When a neutral gallium-on-arsenic antisite (GaAs) in Ga3PAsSb [P3m1] (24-atom cell) is calculated with GGA-PBEsol, the average outward breathing displacement of the defect's nearest neighbours is -0.039 Å and the greatest distance moved by any host atom is 0.047 Å.
When a neutral carbon vacancy (VC) in TaNbCN [R3m] (28-atom cell) is calculated with GGA-PBEsol, the average outward breathing displacement of the defect's nearest neighbours is -0.024 Å and the greatest distance moved by any host atom is 0.056 Å.
We ran GGA-PBE on a neutral Te-on-Hg antisite in Cd2HgZnTe4 [I-4] (40-atom cell) and found that its average outward breathing displacement of the defect's nearest neighbours is 0.168 Å and its greatest distance moved by any host atom is 0.324 Å.
We ran r²SCAN on a neutral nitrogen vacancy (VN) (next to 4 Al and 2 Sc) in ordered Sc0.5Al0.5N [P4/mmm] (32-atom cell) and found that its average outward breathing displacement of the defect's nearest neighbours is 0.070 Å and its greatest distance moved by any host atom is 0.241 Å.
We ran GGA-PBEsol on a neutral antimony-on-arsenic antisite (SbAs) in InGa2AsSb2 [P3m1] (24-atom cell) and found that its average outward breathing displacement of the defect's nearest neighbours is 0.119 Å and its greatest distance moved by any host atom is 0.173 Å.
We ran GGA-PBE on a neutral platinum vacancy (VPt) (next to 4 Au and 8 Pt) in Pt5Au3 [I4/mmm] (32-atom cell) and found that its average outward breathing displacement of the defect's nearest neighbours is -0.047 Å and its greatest distance moved by any host atom is 0.129 Å.
When a neutral nickel vacancy (VNi) (site 2 of 4) in Ti3CoNi4Si4 [Pm] (24-atom cell) is calculated with GGA-PBEsol, the average outward breathing displacement of the defect's nearest neighbours is -0.027 Å and the greatest distance moved by any host atom is 0.192 Å.
When a neutral silicon-on-ruthenium antisite (SiRu) in SrHfRu2Si2 [P4mm] (24-atom cell) is calculated with GGA-PBE, the average outward breathing displacement of the defect's nearest neighbours is -0.009 Å and the greatest distance moved by any host atom is 0.166 Å.
When a neutral gallium-on-aluminum antisite (GaAl) in GaAlPSb [Pmm2] (32-atom cell) is calculated with GGA-PBE, the average outward breathing displacement of the defect's nearest neighbours is 0.005 Å and the greatest distance moved by any host atom is 0.016 Å.
We ran PBE+D3(BJ) on a neutral S vacancy in TaMoS2Se2 [P-6m2] (24-atom cell) and found that its average outward breathing displacement of the defect's nearest neighbours is 0.165 Å and its greatest distance moved by any host atom is 0.381 Å.
When a neutral platinum vacancy (VPt) (11-fold site) in Pt2Si [P31m] (27-atom cell) is calculated with GGA-PBEsol, the average outward breathing displacement of the defect's nearest neighbours is 0.018 Å and the greatest distance moved by any host atom is 0.271 Å.
When a neutral antimony vacancy (VSb) (next to 1 Al and 3 Ga) in ordered Ga0.5Al0.5Sb [R3m] (28-atom cell) is calculated with GGA-PBE, the average outward breathing displacement of the defect's nearest neighbours is -0.133 Å and the greatest distance moved by any host atom is 0.653 Å.
We ran GGA-PBEsol on a neutral indium-on-zinc antisite (InZn) in defect chalcopyrite ZnIn2Se4 (under -1% of biaxial strain in the (001) plane, 35-atom cell) and found that its average outward breathing displacement of the defect's nearest neighbours is 0.162 Å and its greatest distance moved by any host atom is 0.163 Å.
When a neutral Mg vacancy in Mg4TeSe3 [P-43m] (32-atom cell) is calculated with r²SCAN, the average outward breathing displacement of the defect's nearest neighbours is -0.076 Å and the greatest distance moved by any host atom is 0.431 Å.
When a neutral cerium vacancy (VCe) (4-fold site) in CeOS [P3m1] (36-atom cell) is calculated with GGA-PBEsol, the average outward breathing displacement of the defect's nearest neighbours is 0.246 Å and the greatest distance moved by any host atom is 2.183 Å.
We ran GGA-PBEsol on a neutral nitrogen vacancy (VN) in AlBNAs [P1] (36-atom cell) and found that its average outward breathing displacement of the defect's nearest neighbours is 0.263 Å and its greatest distance moved by any host atom is 1.242 Å.